Computed values

Q: What does DFT-r2SCAN give for Br on the S site (site 3 of 4) in In₅S₇ in C2/m (1 in 21)?
A: The substitution energy is 0.1 eV.

Q: What does HSEsol give for Ta2MoO6 in C2/m?
A: The calculated band gap is 0.0 eV.

Q: What does DFT-r2SCAN give for P on the O site (site 1 of 3) in a sheet of SnI₂O₆F₂ (1 in 18) (remark: doubtful)?
A: The ionization potential is 6.7 eV.

Q: What does DFT-PBEsol give for a neutral Rb vacancy (6-fold site) in Rb4IrO4 in C2/m (36-atom cell, from the pure elements)?
A: The formation energy is 1.5 eV.

Q: What does SevenNet-l3i5 (machine-learned potential) give for Ni on the Sn site in chalcopyrite ZnSnAs₂ in I4̄2d (1 in 8)?
A: The substitution energy is 0.9 eV.

Q: What does DFT-r2SCAN give for In₅GaSb₆ (100) in C2 (13.7 Å film)?
A: The surface energy is 0.5 J/m2.

Task: estimate the EAM (force field) result for Pt₃Au₂Cu₄ (100) in C2/m (4.0 Å film).
Answer: surface energy 2.2 J/m2

Q: What does DFT (LDA) give for the (111) surface of vacancy-ordered double perovskite Cs2HfBr6 in Fm-3m (18.7 Å film)?
A: The electron affinity is 3.2 eV.

Q: What does DFT-PBEsol give for a sheet of PbGe2Br6?
A: The electron affinity is 4.3 eV.

Q: What does DFT-r2SCAN give for In₇P₅As₂ in P1?
A: The lattice constant a is 4.219 Å, the lattice constant b is 9.424 Å and the lattice constant c is 10.33 Å.

Q: What does DFT (LDA) give for LaYNiCu in Amm2?
A: The density of states within about 0.4 eV of the Fermi level is 0.861 states/eV per atom.

Task: estimate the LAK result for P on the Te site (site 1 of 4) in Ge₄STe₃ in Cm (1 in 12).
Answer: calculated gap between filled and empty levels 0.000 eV

Q: What does DFT-PBEsol give for Pb4SnS4Se in Imm2 (remark: without LO-TO splitting)?
A: The highest zone-center phonon is 224 cm-1.

Task: estimate the DFT (LDA) result for Al on the Sn site in SnGe₄SSe₄ in R3m (1 in 4) (remark: doubtful: it includes the strain energy of another functional's geometry).
Answer: substitution energy 0.3 eV

Q: What does PBEsol+D3 give for Se substituting for S (site 4 of 4) in PbZnS2 in P3m1 (1 in 16) (remark: doubtful: it includes the strain energy of another functional's geometry)?
A: The substitution energy is 0.2 eV.

Task: estimate the DFT-r2SCAN result for B19 WIr (001) in Pmma (9.6 Å film).
Answer: density of states within about 0.2 eV of the Fermi level 0.830 states/eV per atom

Task: estimate the N12 result for CsRbHOCl (010) in Cm (12.9 Å film) (remark: doubtful: it includes the strain energy of another functional's geometry).
Answer: surface energy 0.3 J/m2

Q: What does vdW-DF2 give for Al₅PAsSb₃ in Imm2?
A: The calculated smallest direct gap is 1.182 eV.

Q: What does BEEF-vdW give for the (101) surface of Ta4CoP in P4/mcc (5.7 Å film) (remark: doubtful: it includes the strain energy of another functional's geometry)?
A: The surface energy is 2.6 J/m2.

Q: What does DFT-r2SCAN give for Mg₃Au₂Zn₂ (110) in Cmmm (11.9 Å film)?
A: The density of states within about 0.2 eV of the Fermi level is 0.343 states/eV per atom.

Task: estimate the r2SCAN+D3(BJ) result for Se on the O site in SrBi₂O₆ in P3̄1m (1 in 18).
Answer: substitution energy 2.3 eV

Q: What does SCAN+rVV10 give for Cu₂CdSiS₄ (100) in I4̄2m (13.5 Å film)?
A: The ionization potential is 6.1 eV.

Task: estimate the DFT-PBEsol result for Mn on the Al site (6-fold site) in δ-Al₃Ni₂ (1 in 18).
Answer: density of states within about 0.4 eV of the Fermi level 0.337 states/eV per atom, spin polarisation near the Fermi level 2.64 %, net spin moment of the cell 4.165 μB and largest spin moment on one atom 3.400 μB

Task: estimate the DFT-r2SCAN result for Fe₂O₃ in R3̄c.
Answer: density of states within about 0.4 eV of the Fermi level 0.284 states/eV per atom, spin polarisation near the Fermi level -97.48 % and largest spin moment on one atom 0.919 μB
Measurements on Fe2O3 (α, corundum, R-3c) find an ordered moment of 5 μB (for Fe, approximate, neutron diffraction).

Task: estimate the DFT-PBEsol result for Fe on the Al site in zinc-blende AlAs (1 in 27).
Answer: net spin moment of the cell 4.998 μB and largest spin moment on one atom 3.268 μB

Q: What does DFT-r2SCAN give for Sc₃ZnAl₃Ge₂ (101̄0) in P6̄2m (11.7 Å film)?
A: The mean distance to the nearest neighbour is 2.631 Å, the distance between the film's outermost nuclei is 10.36 Å and the shortest distance between two atoms is 2.527 Å.

Task: estimate the HSE12s result for Zr₄NbC₄ (001) in I4/m (7.0 Å film).
Answer: work function 3.6 eV

Q: What does DFT (LDA) give for MnFe₂Ge (110) in F4̄3m (6.0 Å film)?
A: The density of states within about 0.2 eV of the Fermi level is 1.051 states/eV per atom, the spin polarisation near the Fermi level is -16.24 % and the largest spin moment on one atom is 2.964 μB.

Q: What does DFT-HSE06 give for neutral Pd on the Cu site in Sr₂PdCuAs₂ in P6̄m2 (24-atom cell) (remark: doubtful)?
A: The density of states within about 0.4 eV of the Fermi level is 0.294 states/eV per atom.

Q: What does SevenNet-0+D3(BJ) (machine-learned potential) give for a neutral Al vacancy (site 1 of 2) in MgAl₄O₇ in C2/c (48-atom cell, from the pure elements)?
A: The formation energy is 11.6 eV.

Task: estimate the SevenNet-0 (machine-learned potential) result for V₆ZnHgN in I4/mmm.
Answer: volume 13 Å³/atom

Task: estimate the vdW-DF3-opt1 result for a (100) surface slab of HfNbPd (about 8 Å thick (on the ordered crystal's own axes), with Pt for the outermost Pd).
Answer: density of states within about 0.2 eV of the Fermi level 0.817 states/eV per atom